PbLaAlS4 in #11 by DFT-PBEsol => energy of formation -1.30 eV/atom